Simulation summary

1. SnBr2 (P63/m), neutral Br interstitial, 36-atom cell, Sn-rich: hybrid DFT (HSE06) (remark: doubtful: it includes the strain energy of another functional's geometry) formation energy 2.73 eV
2. monoclinic Zr₆Ba₂O₁₃ (C2/m), neutral Ba monovacancy, 42-atom cell, from the pure elements: vdW-DF2 (remark: doubtful: it includes the strain energy of another functional's geometry) formation energy 2.00 eV
3. tetragonal Fe₂La₂GeSi (P4mm), neutral Ge antisite on the Si site, 24-atom cell, from the pure elements: r²SCAN+rVV10 formation energy 0.22 eV
4. tetragonal CuAg₃Pd₁₂ (P4/mmm), neutral Pd monovacancy (site 2 of 5), 32-atom cell, from the pure elements: DFT (PBEsol) formation energy 1.34 eV
5. hexagonal AlPtU (P6̄2m), neutral Pt monovacancy (next to 6 Al and 3 U), 27-atom cell, from the pure elements: hybrid DFT (HSE06) (remark: doubtful: it includes the strain energy of another functional's geometry) formation energy 4.79 eV
6. hexagonal In₃Y₁₀Te₃ (P6̄2m), neutral In antisite on the Te site, 32-atom cell, from the pure elements: PET-OMat-S (machine-learned potential) formation energy 1.42 eV
7. tetragonal Ga₄ZnCu₃Ca₂ (P4̄m2), neutral Ga antisite on the Cu site (4-fold site), 30-atom cell, from the pure elements: DFT (PBEsol) formation energy -0.46 eV
8. La4SnSb2 (I-42d), neutral Sb vacancy, 28-atom cell, from the pure elements: DFT (r2SCAN) formation energy 4.13 eV